DFT-PBEsol run on BaLu2O4 in Fd-3m, cubic finished: lowest optical-branch frequency at the BZ center (negative for an imaginary mode) = 82.73 cm⁻¹, one-third of the trace of the high-frequency dielectric tensor = 4.141, zero-frequency electronic refractive index (directional average) = 2.035, Δn (n_e − n_o) = 0.000